[PET-OMat-S (machine-learned potential)] CoNi3 (R-3m): lowest Γ-point phonon frequency excluding acoustic modes (imaginary reported as negative) = 105.6 1/cm
[rigid-ion Morse (force field)] wurtzite MgO (P63mc, #186), +2% biaxial strain in the (10-10) plane: lowest Γ-point phonon frequency excluding acoustic modes (imaginary reported as negative) = 145.8 1/cm
[PET-OMat-S (machine-learned potential)] Fe3Co2Pd (P4/mmm, #123): lowest Γ-point phonon frequency excluding acoustic modes (imaginary reported as negative) = 91.11 1/cm
[DFT-LDA] hexagonal CdS: lowest Γ-point phonon frequency excluding acoustic modes (imaginary reported as negative) = 40.99 1/cm
[GGA-PBE] Cs3RbF4 (Cmmm, #65): lowest Γ-point phonon frequency excluding acoustic modes (imaginary reported as negative) = 41.85 1/cm
[MACE-MPA-0 (machine-learned potential)] CdHgS2 (P-4m2), -2.25% biaxial strain in the (001) plane, other dimensions held: lowest Γ-point phonon frequency excluding acoustic modes (imaginary reported as negative) = 25.98 1/cm
[PET-OMat-S (machine-learned potential)] HfNiGe (F-43m, #216): lowest Γ-point phonon frequency excluding acoustic modes (imaginary reported as negative) = 191.3 1/cm
[PET-MAD-S 1.6 (machine-learned potential)] Re2Ag (Cmmm, #65) (remark: doubtful: it relaxed to a cell whose proportions differ from the given one's by over 8%): lowest Γ-point phonon frequency excluding acoustic modes (imaginary reported as negative) = 35.95 1/cm
[GGA-PBEsol] K2TiCl4Br2 (Imm2): lowest Γ-point phonon frequency excluding acoustic modes (imaginary reported as negative) = -27.62 1/cm
[MACE-MPA-0 (machine-learned potential)] Cu2InGaO4 (P2/m, #10): lowest Γ-point phonon frequency excluding acoustic modes (imaginary reported as negative) = 78.86 1/cm
[GGA-PBEsol] LiCo2Sn (Fm-3m): lowest Γ-point phonon frequency excluding acoustic modes (imaginary reported as negative) = 200.0 1/cm
[SevenNet-l3i5 (machine-learned potential)] InAl4P5 (R3m, #160): lowest Γ-point phonon frequency excluding acoustic modes (imaginary reported as negative) = 53.91 1/cm
[PET-OMat-S (machine-learned potential)] FePd3 (P4/mmm, #123) (remark: not the ground state): lowest Γ-point phonon frequency excluding acoustic modes (imaginary reported as negative) = 96.68 1/cm
[GGA-PBEsol] ε-Fe, +1% biaxial strain in the (0001) plane: lowest Γ-point phonon frequency excluding acoustic modes (imaginary reported as negative) = 244.3 1/cm
[SevenNet-l3i5 (machine-learned potential)] Sc2AlPAs2 (P-6m2, #187) (remark: doubtful: it relaxed to a cell whose proportions differ from the given one's by over 8%): lowest Γ-point phonon frequency excluding acoustic modes (imaginary reported as negative) = 44.15 1/cm
[r²SCAN] InB2N2P (P3m1, #156): lowest Γ-point phonon frequency excluding acoustic modes (imaginary reported as negative) = 124.7 1/cm
[GGA-PBE] IrCuAl2 (P4/mmm), -2% biaxial strain in the (100) plane: lowest Γ-point phonon frequency excluding acoustic modes (imaginary reported as negative) = 118.5 1/cm
[DFT-LDA] TiAl (P4/nmm, #129): lowest Γ-point phonon frequency excluding acoustic modes (imaginary reported as negative) = 92.43 1/cm
[PET-OMat-S (machine-learned potential)] rhombohedral Sb (R-3m, #166), +3.6% biaxial strain in the (0001) plane, other dimensions held: lowest Γ-point phonon frequency excluding acoustic modes (imaginary reported as negative) = 115.7 1/cm
[GGA-PBE] TiSn3S8 (R-3m, #166), on the lattice of HfSn3S8: lowest Γ-point phonon frequency excluding acoustic modes (imaginary reported as negative) = -85.00 1/cm
[rev-vdW-DF2] HgCl (I4/mmm, #139): lowest Γ-point phonon frequency excluding acoustic modes (imaginary reported as negative) = 38.03 1/cm
[GGA-PBE] AlIn3P4 (P-43m, #215): lowest Γ-point phonon frequency excluding acoustic modes (imaginary reported as negative) = 66.37 1/cm
[GFN1-xTB (tight binding)] GeTi3O8 (P312, #149), -1.5% uniaxial strain along [0001]: lowest Γ-point phonon frequency excluding acoustic modes (imaginary reported as negative) = -49.07 1/cm
[PET-OMat-S (machine-learned potential)] ScAuCdAl (F-43m): lowest Γ-point phonon frequency excluding acoustic modes (imaginary reported as negative) = 97.71 1/cm
[RPBE] Sc3LaO6 (R3, #146): lowest Γ-point phonon frequency excluding acoustic modes (imaginary reported as negative) = 109.8 1/cm
[SevenNet-l3i5+D3(BJ) (machine-learned potential)] HfTiI8 (P2, #3): lowest Γ-point phonon frequency excluding acoustic modes (imaginary reported as negative) = 26.23 1/cm
[GGA-PBE] B1 YAs, -2.25% uniaxial strain along [001], other dimensions held: lowest Γ-point phonon frequency excluding acoustic modes (imaginary reported as negative) = 175.9 1/cm
[PET-OMAD-S (machine-learned potential)] Cd2HgS2Se (P3m1), -0.8% biaxial strain in the (0001) plane: lowest Γ-point phonon frequency excluding acoustic modes (imaginary reported as negative) = 23.99 1/cm
[PET-OMat-S (machine-learned potential)] InP, -2.25% uniaxial strain along [110], other dimensions held: lowest Γ-point phonon frequency excluding acoustic modes (imaginary reported as negative) = 290.4 1/cm
[GFN1-xTB (tight binding)] Al2PAs (R3m, #160), +2.4% biaxial strain in the (0001) plane: lowest Γ-point phonon frequency excluding acoustic modes (imaginary reported as negative) = 69.30 1/cm
[PET-OMAD-S (machine-learned potential)] Mg2Cd2P2BrCl (C2, #5): lowest Γ-point phonon frequency excluding acoustic modes (imaginary reported as negative) = 47.07 1/cm
[GGA-PBEsol] TiHfO4 (Pnc2, #30): lowest Γ-point phonon frequency excluding acoustic modes (imaginary reported as negative) = 109.3 1/cm, average electronic part of the relative permittivity = 5.810, direction-averaged n(0) = 2.410 [measured: TiHfO4 (orthorhombic, Pbcn): refractive index 2.2 (film, at 550 nm, annealed, XPS Hf:Ti 0.38:0.62)]